Computed values

Calculations on Sr$_2$H$_2$O in P-3m1 with HSE yield an average volume per atom of 16.4 Å3/atom.